tetragonal Rh-Pt compound Rh8Pt (I4/mmm) by r²SCAN => imaginary part of the dielectric constant due to interband transitions at 3 eV 16, imaginary part of the dielectric constant due to interband transitions at 5 eV 4.0